Simulation summary

AgZn₂AlSe₄ (I4̄2m, tetragonal), (100) slab, 14.4 Å film by PBEsol => ionisation energy 5.77 eV
Cs6Sn2Bi3Sb3 (P1) by PBEsol (remark: doubtful: it relaxed to a cell whose proportions differ from the given one's by over 8%) => calculated band-gap energy 0.00 eV
CaAuAs, (112̄0) surface slab, about 11 Å thick (on the ordered crystal's own axes) by r2SCAN => electron work function 3.83 eV
CaSiF₆ (R3̄, rhombohedral), neutral Ca vacancy defect, 32-atom cell by r2SCAN+D3(BJ)-ATM => net magnetic moment of the simulation cell (spin only) 2 Bohr magnetons, largest single-site spin moment (m_max) 0.204 Bohr magnetons
Cu₂ZnSnS₄ (I4̄2m, tetragonal) by r2SCAN => Voigt–Reuss–Hill shear modulus 31.64 GPa, isotropic Young's modulus in the Voigt–Reuss–Hill (VRH) scheme 83.46 GPa, C11 102.0 GPa, C12 66.00 GPa, C13 63.40 GPa, C33 102.6 GPa
Zr₃NiSi₃ (C2/m, monoclinic), Ge incorporated on the Si sublattice (next to 1 Ni, 1 Si and 7 Zr), 8.33% Ge by LDA => average DOS within approximately ±0.4 eV of the Fermi level 0.484 states/eV per atom
Cs₂KMoBr₄Cl₂ (I4/mmm, tetragonal) by r2SCAN (remark: doubtful: the cell and its end members may not have kept one structure) => ΔH_mix relative to Cs₂KMoBr₆ (Fm3̄m) and Cs₂KMoCl₆ (Fm3̄m) 2.495 meV/atom
CaMgScIn (F4̄3m, cubic), Y incorporated on the Sc sublattice, 1 in 8 by r2SCAN+rVV10 => average DOS within approximately ±0.4 eV of the Fermi level 0.596 states/eV per atom
HfTiCu (I4mm, tetragonal), (110) slab, 8.6 Å film by r2SCAN+D3(BJ)+SOC => electron work function 4.03 eV
CrPd₄Au₄ (I4/mmm, tetragonal) by AM05 (remark: not the ground state) => average DOS within approximately ±0.2 eV of the Fermi level 0.716 states/eV per atom, DOS spin polarization near E_F 47.58 %, largest single-site spin moment (m_max) 3.230 Bohr magnetons
Mg2Cd2Hg4Te7Se (I4mm) by mBEEF => average DOS within approximately ±0.4 eV of the Fermi level 0.421 states/eV per atom
In₂BiTe (Cmcm, orthorhombic), (010) slab, 8.9 Å film by r2SCAN => surface energy γ 0.30 J m⁻²
Ga₂TeSe (P3m1, trigonal) by PBEsol+D3(BJ) => atomic volume 25.5 Å³/atom
ScBiRu₂O₆ (R3, rhombohedral), neutral O vacancy defect (3-fold site), 30-atom cell by HSE06 (remark: doubtful: the average over energy may be far from the value at the Fermi level itself, and can even change the other way) => average DOS within approximately ±0.4 eV of the Fermi level 0.354 states/eV per atom
MgGeAs₂ (I4̄2d, tetragonal), Co incorporated on the Mg sublattice, 1 in 8 by LDA => net magnetic moment of the simulation cell (spin only) 2.966 Bohr magnetons, largest single-site spin moment (m_max) 1.894 Bohr magnetons
HfPdSi (Pnma), neutral Pd-on-Si antisite, 24-atom cell, from the pure elements by AM05 (remark: doubtful: it includes the strain energy of another functional's geometry) => formation energy E_f 2.11 eV